Simulation summary

r²SCAN predicts that the Σ21 (111) twist grain boundary in fcc Au (remark: this method missed its lab check) has a grain boundary energy (γgb) of 0.155 J m⁻² and an interfacial excess volume per unit area of 0.19 Å.
rev-vdW-DF2//r²SCAN+rVV10 gives MoCl5 adsorbed on a full inhibitor layer of trichloro(propyl)silane (bound by Si(nPr)Cl3 + H* → SiC3H7Cl2* + HCl; 2.7 per nm²), less one molecule per cell, on amorphous Al2O3 with 7.2 OH/nm² (1.11 nm² cell) (remark: not checked against measurements; one patch of a glass that a learned potential made; the slab has a lower form) an energy of molecular adsorption, with negative values meaning bound of -1.16 eV.
ωB97M-V/C-PCM//B3LYP-D4 gives the aqueous cleavage of the Si-O bond of SiF3-OH by water (3 further explicit waters, in pure water, associative path) (remark: this method missed its lab check; the change with temperature is unreliable) a log10 of the pseudo-first-order Eyring rate constant per bond in s⁻¹ at 80 °C in pure water of 8.4 and a log10 of the pseudo-first-order Eyring rate constant per bond in s⁻¹ at 160 °C in pure water of 7.7.
ωB97M-V//ωB97X-D3(BJ) gives gaseous B(OEt) (name: ethoxoboron) a weight of B-centered 2s orbitals in the fragmented anion's excess-electron orbital of 62 %, a weight of B-centered 2p orbitals in the fragmented anion's excess-electron orbital of 25 %, a weight of O-centered 2p orbitals in the fragmented anion's excess-electron orbital of 5 %, a fraction of the fragmented anion's excess-electron orbital lying outside the occupied free-atom shells of 8 % and a ⟨r²⟩^(1/2) of the extra electron's orbital in the dissociated anion of 1.4 Å.
r²SCAN+rVV10 predicts that a free-standing (-111) film of 2 cation layers cut from monoclinic (P21/c) HfO2 (with 4 H2O taken up on each face per 44 Å² cell) (remark: not checked against measurements) has an average metal–OH bond length of surface μ_2-OH of 2.18 Å, a mean net Bader charge of OH bridging 2 cations at the surface of -0.69 e, an average Bader charge of surface H2O not bonded to any cation of -0.02 e, a mean H2O–cation bond distance for surface H2O with 1 cation neighbour of 2.33 Å and an average Bader charge of surface H2O bonded to 1 cation of 0.00 e.
scalar-relativistic PBE0 predicts that an isolated neutral O–Mn atom pair (lowest electronic state found, relative to the separate atoms) (remark: not checked against measurements) has an energy relative to the separated atoms at R = 0.125 Å of 9824.5 eV, an energy relative to the separated atoms at R = 0.15 Å of 7140.1 eV, an energy relative to the separated atoms at R = 0.2 Å of 4076.0 eV, an energy relative to the separated atoms at R = 0.25 Å of 2517.9 eV, an energy relative to the separated atoms at R = 0.3 Å of 1664.3 eV and an energy relative to the separated atoms at R = 0.35 Å of 1160.3 eV.
PBEsol gives Cr-doped layered hexagonal AlN (16.7% of cation sites, layers held flat) (stress-free, one quasi-random Al40Cr8N48 cell) (remark: not checked against measurements; an electronic state is unsure) a lattice constant a of 3.330 Å and a unit-cell edge c of 4.120 Å.
HSE06 on r²SCAN+rVV10 geometries predicts that antipolar orthorhombic (Pbca) HfO2 with Ce on 12.5% of the cation sites, with the dopants filling adjacent cation planes in turn, normal to the polar phase's a axis (stress-free, Hf28Ce4O64 cell) (remark: not checked against measurements) has a ΔE_HOMO relative to the polar Pca2_1 phase, aligned at the anions of -0.07 eV and a conduction-band-minimum shift from the polar Pca21 phase's value, anion-aligned of -0.03 eV.
r²SCAN with semicore states predicts that an O atom (bonded to 1 In and 2 Ga at 1.82 to 2.19 Å) in am-InGaZnO4 (defect-free, quenched sample 7) (remark: such values missed their lab check; a learned potential made the glass) has a ¹⁷O NMR quadrupolar coupling parameter C_Q of 4.99 MHz.
r²SCAN+rVV10 gives t-HfO2:Al (P42/nmc) with 12.5% Al on the cation sublattice and 3.12% charge-compensating V_O on the O sublattice (clamped to the polar phase's (111) plane at 0% biaxial strain, in its own lowest orientation, one quasi-random Hf28Al4O62 cell) (remark: not checked against measurements; the tetragonal cell is distorted, and is tetragonal only on average) a shortest lattice parameter of the pseudocubic cell of 5.022 Å, a pseudocubic lattice parameter bpc, with apc ≤ bpc ≤ cpc of 5.076 Å and a long-axis lattice parameter of the pseudocubic cell of 5.174 Å.
PBE0-D3(BJ)//ωB97X-D3(BJ) predicts that gaseous Mo(EtCp)2H (name: bis(ethylcyclopentadienyl)hydridomolybdenum) (remark: not checked against measurements) has a vertical ionization energy of 5.91 eV, an E(neutral) − E(anion) with both at the neutral equilibrium geometry of 0.42 eV, an adiabatic electron affinity EA_ad of 0.60 eV and a VDE of the anion of 0.66 eV.
rev-vdW-DF2//r²SCAN+rVV10 gives Co(CO)3(NO) on a clean silicon (100) surface, p(2×2) reconstruction with asymmetric (buckled) dimers (coverage 0.85 per nm², intact) (remark: the same calculation in r2SCAN+rVV10 missed its lab check) an adsorption energy (negative if bound) of -2.19 eV.